Simulation summary

r²SCAN ΔSCF gives the gallium–fluorine complex (Ga_{Si}–F_{i}) in 4H-SiC (4H polytype, charge 0, on the Si site with 4 C at 1.89 to 1.90 Å, atom: C with 1 F at 1.47 Å and 3 Si at 1.87 to 1.88 Å, 1.5 Å from the defect) (remark: such values missed their lab check) a C 1s core-level shift relative to the same site in the perfect crystal of 2.02 eV, a C 1s core-level binding energy shift relative to the average over C sites in the perfect crystal of 2.00 eV, an initial-state term of ΔEB(C 1s) (defective minus perfect crystal, same site) of 1.77 eV and a ΔEB(C 1s) due to final-state effects (vs. the same site in the pristine host) of 0.25 eV.
harmonic transition-state theory on RPBE//rev-vdW-DF2 predicts that TaI(ads) → Ta(ads) + I(ads) on TaSi2(10-12) (Si termination) with 15.7 Si nm⁻² preadsorbed (periodic surface cell of 1.53 square nanometres) (remark: the surface itself rearranges; the layer rearranges into a lower form than its reference; counts from the reactant's rearranged layer; the top may be too high, as its layer is in a higher form than the reactant's; the layer is metastable) has a lg(k_fwd/s⁻¹) at 200 °C of 3.2, a lg(k_fwd/s⁻¹) at 300 °C of 4.8 and a lg(k_fwd/s⁻¹) at 400 °C of 5.8.
r²SCAN with semicore states predicts that an In atom (bonded to 4 O at 2.00 to 2.10 Å) in amorphous In-Ga-Zn oxide (In:Ga:Zn = 4:1:1) (defect-free, quenched sample 7) (remark: such values missed their lab check, which had only other elements; a learned potential made the glass) has a ¹¹⁵In NMR quadrupolar coupling parameter C_Q of 223 MHz.
BEEF-vdW on rescaled rev-vdW-DF2 geometries predicts that Nb in place of one Ti atom 2.2 Å below the TiN(100) surface (remark: the same calculation in rev-vdW-DF2 missed its lab check on pure metals; run without spin, though it may be magnetic) has an E_sub (Nb replacing Ti, solid Nb and Ti as references) of 1.48 eV.
LAK on r²SCAN geometries predicts that a Zn atom (bonded to 4 O; to 5 O without the defect; 3.61 Å from the defect) at an O vacancy holding one H (charge +1; as H on metal; the missing O was bonded to 3 In and 2 Zn; nearest metals Zn at 1.9 Å, In at 2.1 Å, In at 2.5 Å, In at 2.7 Å and Zn at 2.7 Å) in amorphous In-Zn oxide (In:Zn = 1:2) (remark: such values missed their lab check; a learned potential made the glass) has a ⁶⁷Zn NMR quadrupolar coupling parameter C_Q of -22.0 MHz.
r²SCAN predicts that europium-doped Hf0.5Zr0.5O2 in the polar Pca2_1 phase, Eu on 12.5% of cation sites with compensating V_O on 3.12% of O sites (cell and ions relaxed to zero stress, single Hf14Zr14Eu4O62 SQS cell, single-domain state, 1 along the long axis, 3 along P measured from the fluorite phase) (remark: not checked against measurements) has an elastic tensor component C11 of 312 GPa, an elastic tensor component C22 of 368 GPa, an elastic tensor component C33 of 372 GPa, an elastic tensor component C23 of 129 GPa, an elastic tensor component C13 of 107 GPa and an elastic tensor component C12 of 135 GPa.
HSE06 ΔSCF on r²SCAN geometries predicts that a Ga atom (with a share of the trapped electrons; neighbours O at 1.88, 1.94 and 1.95 Å; nearest metal In at 2.73 Å; 1.62 Å from the defect) at an O vacancy holding one H (charge -1; as H on metal; the missing O was bonded to 2 In and 1 Ga; nearest metals Ga at 1.6 Å, In at 1.9 Å, In at 2.4 Å, In at 3.1 Å and Ga at 3.1 Å) in indium gallium oxide (amorphous, 2 In per 1 Ga) (remark: not checked against measurements; a learned potential made the glass; metals trap two of the electrons, and in HSE06 such forms are almost never as stable as charge +1; without the cell's charged background, about 0.2 eV higher per unit of positive charge) has a ΔBE(Ga 2p) relative to the Ga mean in the defect-free film of -0.53 eV.
HISS predicts that S on N's site with added H near the interface of Si3N4 on the polar faces of GaN (distance from interface 1 3.9 Å, within GaN, (0001) Ga-face in contact with Si3N4) (remark: one site in one model; a metastable level in HSE06; the same calculation in HSE06 missed its lab check) has a +2/+1 CTL relative to the GaN VBM of 3.73 eV and a +1/0 CTL relative to the GaN VBM of 2.52 eV.
r²SCAN ΔSCF on r²SCAN+rVV10 geometries gives a C atom (bonded to 3 H and N; one of 8 alike) of intact adsorbed Hf(NMe2)4 on HfO2 (amorphous, 6.7 surface F per nm²) (θ = 0.84 nm⁻²) (remark: its lab check passed, but had no case like this; one small patch, and a learned potential made the glass; the surface is metastable, as it has a lower form) an EB(C 1s) (adsorbate-free surface E_vac = 0, calibrated to one experimental line) of 291.54 eV.
r²SCAN predicts that cubic HfC [Fm-3m] (fully relaxed (111)[11-2] shear deformation) (remark: past the first instability in r2SCAN) has a Hf-C bond length (most elongated bond of this type) under a shear strain of 21% of 2.472 Å, a Hf-C bond length (most elongated bond of this type) under a shear strain of 24.5% of 2.505 Å, a Hf-C bond length (most elongated bond of this type) under a shear strain of 28% of 2.539 Å, a Hf-C bond length (most elongated bond of this type) under a shear strain of 31.5% of 2.575 Å, a Hf-C bond length (most elongated bond of this type) under a shear strain of 35% of 2.613 Å and a Hf-C bond length (most elongated bond of this type) under a shear strain of 38.5% of 2.652 Å.
ωB97M-V/SMD//B3LYP-D4 with 12 explicit outer waters gives the aqueous equilibrium [TeO(OH)2(H2O)2] + C6H6O2 ⇌ [Te(C6H4O2)(OH)2(H2O)] + 2 H2O (ligand, in any protonation state: catecholate) (remark: not checked against measurements, and ωB97M-V/SMD's mean absolute error on binding constants is 2.5 log units) a log10 equilibrium constant (25 °C) of -0.3 and a ΔG° of reaction at 25 °C of 2.0 kJ mol⁻¹.
PBEsol on HSE06 geometries predicts that mercury on the silicon site (Hg_{Si}) in β-Si3N4 [P63/m] (charge +1, spin 3/2, about C1 symmetry, nucleus: Si with 4 N at 1.71 to 1.75 Å, 4.2 Å from the atom with the most spin, mean of 2 alike) (remark: the ground state is unsure) has an integrated spin magnetization in the atom's Voronoi volume of 0.002 electrons.